Calculated properties

Formula, Theory, Result
I41md NbAs(101) on C2/m CuNbO3(110), r2SCAN+rVV10, shortest distance across 2.02 Å; interface dipole -0.311 eV
ScTaO4(110) with a TiCoSb(110) overlayer, r2SCAN+rVV10 with HSE06 band edges, valence offset (film less substrate) 3.46 eV; conduction offset (film less substrate) -0.930 eV